DFT results

A neutral oxygen vacancy defect (Vac(O)) (site 1 of 6) in SnSiGeO6 (space group P1, triclinic) (27-atom host supercell) was studied in DFT-PBEsol, where its largest shift of a host atom equals 0.491 Å.
Within DFT-PBE, the neutral oxygen interstitial (O(i)) in LiBC (space group P6_3/mmc, hexagonal) (54-atom host supercell) is found to have a largest shift of a host atom of 0.265 Å.